Calculated properties

Task: estimate the SevenNet-0 (machine-learned potential) result for Ti<sub>4</sub>O<sub>5</sub> (I4/m) (-2% biaxial strain in the (001) plane).
Answer: strain energy per atom 7.807 meV atom⁻¹ and half-trace of the in-plane stress tensor (compression negative) -6.203 GPa

Task: estimate the PET-OMat-S (machine-learned potential) result for titanium(II) selenide (Pnma) (+1.6% uniaxial strain along [001], other dimensions held).
Answer: strain energy per atom 2.153 meV atom⁻¹ and applied uniaxial stress (σ > 0 for tension) 2.432 GPa

Task: estimate the r²SCAN result for AuCuCs<sub>2</sub>Cl<sub>2</sub>Br<sub>4</sub> (I4/mmm) (-3% uniaxial strain along [100]).
Answer: strain energy per atom 2.087 meV atom⁻¹ and applied uniaxial stress (σ > 0 for tension) -0.712 GPa

Task: estimate the PET-OMat-S (machine-learned potential) result for Cu<sub>3</sub>Ni<sub>6</sub>Ru<sub>4</sub>Co<sub>2</sub> (C2/m) (-0.75% uniaxial strain along [010]).
Answer: strain energy per atom 0.549 meV atom⁻¹ and applied uniaxial stress (σ > 0 for tension) -1.999 GPa